Task: estimate the r²SCAN result for TiV2Se4 in C2/m.
Answer: elastic constant (C44) 54.9 GPa, elastic constant (C55) 47.8 GPa, elastic constant (C66) 48.7 GPa, elastic constant (C15) -10.5 GPa, elastic constant (C25) 17.2 GPa and elastic constant (C35) 21.7 GPa